At the DFT (r2SCAN) level, AgPd₆Ti (P4/mmm) (remark: metallic, and in good metals electrons carry most of the heat) shows a B/G ratio of 3.19, a longitudinal wave velocity of 4.74 km s⁻¹, a vt of 2.23 km s⁻¹, an average speed of sound of 2.51 km s⁻¹, a θ_Debye of 302 K and a minimum lattice thermal conductivity of 0.84 W m-1 K-1.
According to DFT (r2SCAN), Cu₄Sn₄Tm₃ (C2/m) has a free-carrier plasma energy without interband screening of 3.20 eV, a smallest principal Drude plasma energy ħω_p of 2.50 eV, a lowest plasmon excitation energy of 14.36 eV, a solar energy absorption of an opaque layer of 49 %, a T_lum (film thickness 10 nm) of 22 % and a hyperbolic bandwidth of 0.00 eV.
According to DFT (r2SCAN), Ti3CuAl3Ge2 (P-62m) has a real part of the dielectric function at 633 nm of 1.4 and an optical dielectric constant (imaginary part, 633 nm) of 21.
At the DFT (r2SCAN) level, V4ZnGaC2 (P-6m2) shows a R at λ = 450 nm of 52 %, a R at λ = 550 nm of 54 %, a R at λ = 633 nm of 50 % and a R at λ = 650 nm of 51 %.